Computed values

Compound & Symmetry & System & Method & Remark & Workfunction [eV] & measured \\
\hline
Co & P6$_3$/mmc & (10$\bar{1}$0) surface plane, unreconstructed, terrace ending in a close pair of planes & DFT-PBEsol & not checked against measurements & 4.84 & Co (hcp, P63/mmc): work function 5 eV \\